First-principles data

Task: estimate the hybrid DFT (HSE06) result for Ta on Hf's site next to interstitial H in HfZrO4 [Pc] (an ordered alloy, in its lowest form at each charge) (remark: not checked against measurements).
Answer: ΔE^f (q = 0, hydrostatic, ΔV/V0 = -1.5%) -27 meV, ΔE^f (q = 0, hydrostatic, ΔV/V0 = +1.5%) 27 meV, formation energy at -2% (001) biaxial strain relative to the unstrained crystal, q = 0 -75 meV, formation energy at +2% (001) biaxial strain relative to the unstrained crystal, q = 0 31 meV, strain-induced shift in formation energy for charge state q = 0, uniaxial stress along [100], ε = -1% -28 meV and strain-induced shift in formation energy for charge state q = 0, uniaxial stress along [100], ε = +1% 24 meV

Q: What does DFT (r2SCAN) give for a Ga atom (bonded to 5 O; 3.69 Å from the defect) at an O vacancy (charge 0; the missing O was bonded to 3 Ga; nearest metals Ga at 1.6 Å, Ga at 1.8 Å, Ga at 2.1 Å, Ga at 3.1 Å and Ga at 3.3 Å) in amorphous Ga2O3 (remark: such values missed their lab check; a learned potential made the glass; the sign means little, as η is near 1)?
A: The C_Q (e²qQ/h) of ⁷¹Ga is 16.8 MHz and the asymmetry ηQ of the quadrupole coupling tensor is 0.99.

Task: estimate the LAK on r2SCAN geometries result for an O atom (bonded to 1 Ga and 2 Zn; 3.84 Å from the defect) at an O vacancy (charge +2; the missing O was bonded to 3 Ga; nearest metals Ga at 1.6 Å, Ga at 2.1 Å, Ga at 2.7 Å, Ga at 2.7 Å and In at 3.2 Å) in amorphous InGaZnO4 (cooled at 3 K/ps) (remark: such values missed their lab check; a learned potential made the glass; includes a lasting rearrangement of the glass).
Answer: oxygen-17 quadrupolar coupling C_Q 2.85 MHz

Q: What does BEEF-vdW on rescaled rev-vdW-DF2 geometries give for Nb in place of one Ru atom 4.2 Å below the Al/Ru-terminated RuAl(110) surface (remark: the same calculation in rev-vdW-DF2 missed its lab check on pure metals)?
A: The Nb-for-Ru substitution energy vs. solid niobium and ruthenium is 0.56 eV.

Task: estimate the r2SCAN molecular dynamics result for the recoil ejection of HfF from the surface of fluorinated m-HfO2(-111) slab with F coverage of 18.3 nm⁻² (E_kick = 22.25 eV away from the surface along its normal, on HfF as a whole incl. bridging ligands, single run, 4 Hf-O, 3 Hf-F and 1 F-Hf anchoring bonds, Hf 2.72 Å below the topmost atom, 1.31 nm² cell, 0 K, fragment tracked as kicked atoms with attached ligands, dissociated ones removed) (remark: may be off, as the trajectory didn't conserve energy well).
Answer: KE_⊥ of the departing fragment at 96.21 fs 8.27 eV, KE_⊥ of the departing fragment at 115.67 fs 5.73 eV, KE_⊥ of the departing fragment at 138.61 fs 3.47 eV, KE_⊥ of the departing fragment at 165.76 fs 3.60 eV, KE_⊥ of the departing fragment at 195.29 fs 3.97 eV and KE_⊥ of the departing fragment at 220.39 fs 3.38 eV

Q: What does PBEsol on r2SCAN geometries give for Pt_i migration in Ni3Si [Pm-3m, #221] (remark: not checked against measurements)?
A: The Em (3D) is 1.55 eV and the formation energy of the highest transition state for Pt migration, referenced to bulk Pt is 5.21 eV.

Task: estimate the rev-vdW-DF2 on r2SCAN+rVV10 geometries result for the reaction Al-O + NH3 → Al-NH2 + H-O of one molecule with one Al-O bond in a-LaAlO3 (reaction at the bond whose TS lies lowest of those examined) (remark: barely checked against measurements; a learned potential made the glass; probably about 0.2 eV too low, to judge by coupled cluster on molecules; the search is unsure in glasses with a metal).
Answer: energy barrier relative to the most stable pre-reaction complex at the bond 0.92 eV

Q: What does r2SCAN+rVV10 give for 4-atom antimony cluster on the (100) surface of copper (most stable horizontal arrangement)?
A: The shortest Sb-Sb bond length in the cluster is 2.90 Å, the shortest bond length to surface Cu is 2.56 Å, the Σq_Bader over the cluster atoms is 0.15 e, the net spin magnetization of the cluster by Hirshfeld partitioning is 0.0 μB and the energy to detach the cluster from the support with its shape held frozen (positive if bound) is 10.74 eV.

Q: What does rev-vdW-DF2 with HSE06 band edges give for a potassium dopant on an aluminum site in ordered AlSb0.5As0.5 [P-4m2, #115] (ordered compound, μi set to the pure elements) (remark: not converged with the cell's size; not checked against measurements)?
A: The formation energy with the Fermi level at midgap is 2.60 eV and the most stable charge state with the Fermi level at midgap is -1 e.

Q: What does hybrid DFT (HSE06) give for B on C's site next to interstitial F in 4H-SiC [P63mc] (4H polytype, charge -1, spin 1/2, on the quasi-cubic site of C, about Cs symmetry, nucleus: B with 4 Si at 1.91 to 2.03 Å and 1 F at 2.14 Å, part of the defect and with the most spin) (remark: this charge is never the stable one)?
A: The CQ(¹¹B) is 2.09 MHz, the asymmetry of the EFG tensor is 0.31, the net spin within the atom's Voronoi cell is 0.413 electrons, the Ns↑ − Ns↓ in the atom's PAW sphere is 0.016 electrons and the PAW-sphere p spin population of the atom is 0.245 electrons.

Task: estimate the DFT (PBEsol) result for diffusion of the interstitial O along the (112)[1-10] symmetric tilt grain boundary in θ-CuAl2 (remark: not checked against measurements; a path might leave an antisite behind).
Answer: migration barrier along [1-10] 1.64 eV, migration barrier along [11-1] 1.64 eV, lowest-direction migration energy relative to bulk 0.45 eV and migration barrier in the easiest direction minus the bulk's, plus the segregation energy 0.31 eV

Q: What does DFT (r2SCAN) give for Sb on Si's site near the interface of SiO2 on Si(001) (model 3) (1.2 Å into the amorphous SiO2 from interface 2, at a site bonded to 4 O, Fermi level at the VBM of Si, against rhombohedral Sb and Si) (remark: one site in one model; includes a wider rearrangement of the stack; not converged with the cell's size; not checked against measurements)?
A: The defect formation energy in charge state +1 is 4.98 eV and the defect formation energy in charge state 0 is 5.18 eV.

Q: What does r2SCAN+rVV10 give for one CO molecule in a-GeSe2 (most favorable site in one cell, center to nearest glass atom 3.41 Å before insertion, shortest contact after insertion 3.16 Å for C–Se, no thermal motion) (remark: a learned potential made the glass)?
A: The net Bader charge on the molecule is -0.05 e, the molecular bond length is 1.137 Å, the largest atomic displacement u_max (glass atoms only) is 0.19 Å and the strain energy stored in the glass is 0.02 eV.

Task: estimate the HSE06 on r2SCAN geometries result for an O atom (bonded to 4 In; to 3 In without the defect; 2.91 Å from the defect) at interstitial H (charge -1; as H on metal; nearest metals In at 1.8 Å, Zn at 2.6 Å, In at 3.1 Å, Zn at 3.1 Å and Zn at 3.1 Å) in indium zinc oxide (amorphous, 1 In per 1 Zn) (remark: such values missed their lab check; a learned potential made the glass; usually not the lowest form at this charge).
Answer: oxygen-17 quadrupolar coupling C_Q 3.22 MHz

Task: estimate the r2SCAN+rVV10 on rev-vdW-DF2 geometries result for an ordered monolayer of the sulfonic acid C4H10O3S (R-SO3H → RSO3* + ½ H2, R = butyl) on (111) face of bare silver (3.97 molecules per square nanometre, with 2 in the computational cell) (remark: this kind of calculation missed its lab check; such changes were mostly too negative).
Answer: work function shift ΔΦ on coating 0.06 eV

Q: What does hybrid DFT (HSE06) give for a scandium–lanthanum defect pair (Sc_Zr–La_Zr) in monoclinic ZrO2 (charge -1, spin 1/2, about C1 symmetry, nucleus: Sc with 7 O at 2.03 to 2.66 Å, part of the defect, 2.04 Å from the atom with the most spin) (remark: not checked against measurements; this charge is never the stable one)?
A: The e²qQ/h of ⁴⁵Sc is 12.8 MHz and the asymmetry of the EFG tensor is 0.81.